Computed values

formula	symmetry	case	functional	remark	result
O-deficient site (V_O) with 2 F added, close to the a-SiO2/a-InGaZnO4 interface	-	depth in a-InGaZnO4 = 0.8 Å, relative to interface 1	HISS	one site in one model; a lower structure may be missing; not checked against measurements	E_b relative to 2 free F atoms (positive if bound), E_F at midgap of a-InGaZnO4 6.49 eV; energy released on binding 2 free F atoms, for E_F = E_CBM of amorphous InGaZnO4 10.04 eV
amorphous mixed oxide of indium, gallium and zinc in the atomic proportions 3:1:2	-	O atom (neighbours Zn at 1.89 Å (which has 4 O), In at 2.06 Å (5 O), In at 2.14 Å (5 O), In at 2.52 Å (6 O); 3.4 Å from the defect) at an O vacancy (charge 0; the missing O was bonded to 2 In, 1 Ga and 1 Zn; nearest metals In at 1.5 Å, In at 1.7 Å, Ga at 2.3 Å, Zn at 2.9 Å and Ga at 3.4 Å)	LAK with a full core hole on r2SCAN geometries	such values missed their lab check; a learned potential made the glass; includes a lasting rearrangement of the glass	O K-edge NEXAFS onset shift referenced to the same atom without the defect -0.11 eV; O K-edge absorption centroid shift relative to the same atom without the defect 0.37 eV
β-Si3N4	P63/m	Sb on N's site, in its lowest form at each charge	HSE06	not checked against measurements	lowest principal value of the force dipole tensor at defect charge q = 0 (positive when it dilates the crystal) 8.0 eV; intermediate eigenvalue of the elastic dipole tensor in charge state 0 (positive for lattice expansion) 26.5 eV; largest principal value of the elastic dipole tensor in charge state 0 (positive for lattice expansion) 39.9 eV
amorphous TiO2 with 4.1 OH per nm²	-	reaction O-H* + Ru(tmm)(CO)3 → O-Ru(CO)3(tmm·H)* (Ru(tmm)(CO)3 = tricarbonyl(trimethylenemethane)ruthenium) at a full inhibitor layer of butylphosphonic acid (bound by BuPO3H2 + OH* → PC4H10O3* + H2O; 3.4 per nm²), less one molecule per cell,, 1.46 nm² cell, gas at 10 Pa	transition-state theory on r2SCAN+rVV10	not checked against measurements; a higher saddle may lie on the way; a lower path may exist; from a constrained structure, not a true saddle; one patch of a glass that a learned potential made; the product can fall back, so it assumes a further step that takes 1 s; the reference layer relaxed to a lower form; with estimated vibrations	base-10 logarithm of the per-site net rate in s⁻¹ at 150 °C, assuming no competing reactions -29.6; base-10 logarithm of the per-site net rate in s⁻¹ at 250 °C, assuming no competing reactions -26.5; base-10 logarithm of the per-site net rate in s⁻¹ at 350 °C, assuming no competing reactions -24.5
initially clean Al(110) after adsorption of 6.7 I atoms per nm²	-	reaction 1/2 I2(g) → I(surface), 0.90 nm² slab cell	rev-vdW-DF2//r2SCAN+rVV10	r2SCAN+rVV10 missed its lab check	average reaction energy from zero to this coverage -1.48 eV; coverage-averaged reaction energy, 4.4 nm⁻² → this coverage -1.23 eV
reaction RuCp2* → Ru(cyclo[CCHCHCHCH])(Cp)* + H* on Ru(0001)	-	-	harmonic transition-state theory on rev-vdW-DF2	this method missed its lab check on barriers	200 °C forward rate constant, log10(k/s⁻¹) 11.1; 300 °C forward rate constant, log10(k/s⁻¹) 11.3; 400 °C forward rate constant, log10(k/s⁻¹) 11.5; log10 of the site-normalized backward rate constant in s⁻¹ at unit coverages, 300 °C -10.7; log10 of the reactive sticking coefficient at 300 °C 0.0
pair of neutral K and Ag atoms in vacuum	-	for the lowest-energy unrestricted determinant found	scalar-relativistic r2SCAN	-	twice the total spin projection (2S_z) at 0.25 Å 0.00; twice the total spin projection (2S_z) at 0.3 Å 0.00; twice the total spin projection (2S_z) at 0.35 Å 2; twice the total spin projection (2S_z) at 0.5 Å 2; twice the total spin projection (2S_z) at 0.6 Å 2; twice the total spin projection (2S_z) at 0.7 Å 0.00
solid Mo2Cl10	-	molecular crystal, space group Pnma, 4 formula units per primitive cell	r2SCAN-D4//rev-vdW-DF2	the same calculation in rev-vdW-DF2 missed its lab check on differences between like compounds; melting and decomposition are ignored; the crystal's vibrations may need more k-points; the crystal's electronic state is unsure	log₁₀[p_vap(25 °C)/Pa] 1.4; log₁₀[p_vap(50 °C)/Pa] 2.4; log₁₀[p_vap(100 °C)/Pa] 4.1; log₁₀[p_vap(150 °C)/Pa] 5.4; temperature giving 1 Torr saturation vapor pressure over the solid 315 K
Cl-covered Si(001)-2×1 with rebonded SB steps	-	reaction SiCl2(g) + Cl* → SiCl3* (insertion in a surface bond) at a surface Si atom that is rebonded to a step, 4.73 nm² cell	rev-vdW-DF2//r2SCAN+rVV10	not checked against measurements	E_ads of the unreacted molecule (negative = bound) -0.61 eV; reaction energy relative to the separated reactants -1.71 eV
amorphous SiO2 surface with an OH density of 4.1 nm⁻²	-	reaction [C2H3O2]* + Ru(EtCp)(NC4H4) → EtCp* + [C2H3O2]Ru(NC4H4) (Ru(EtCp)(NC4H4) = (ethylcyclopentadienyl)(pyrrolyl)ruthenium) at a full inhibitor layer of acetic acid (bound by AcOH + OH* → C2H3O2* + H2O; 3.4 per nm²), less one molecule per cell,, 1.45 nm² supercell, gas pressure 10 Pa	transition-state theory on r2SCAN+rVV10	not checked against measurements; from a constrained structure, not a true saddle; one patch of a glass that a learned potential made; the slab has a lower form; with estimated vibrations	base-10 logarithm of the per-site net rate in s⁻¹ at 150 °C, assuming no competing reactions -32.6; base-10 logarithm of the per-site net rate in s⁻¹ at 250 °C, assuming no competing reactions -26.7; base-10 logarithm of the per-site net rate in s⁻¹ at 350 °C, assuming no competing reactions -22.7
polar orthorhombic (Pca21) ZrO2 with Mg on 3.12% of the cation sites and compensating vacancies on 1.56% of the O sites	-	(001) film at +1% biaxial strain, one quasi-random Zr31MgO63 cell, uniform polarization reversal through the tetragonal structure	r²SCAN	not checked against measurements	energy of the polarization-reversed state with respect to the starting state, for a fixed dopant arrangement 7.7 meV per formula unit; spontaneous polarisation along c, taken as half the switched charge 43.6 μC cm⁻²
Mo(110) with one threefold-site O atom per two top-layer Mo atoms (2×1 periodicity)	-	surface O atom (bonded to 3 Mo, and to Si of the adsorbate; 0.1 Å above the adsorbate-free surface's top heavy atom) beside intact adsorbed SiF4, adsorbed at an areal density of 0.89/nm²	PBEsol ΔSCF on r2SCAN+rVV10 geometries	its lab check passed, but had no case like this; partly dissociated, with a bond stretched by over 18%; at best metastable, as a reacted form is lower	O 1s core-level binding energy (CLBE, Fermi-level reference, aligned to one measured peak) 531.70 eV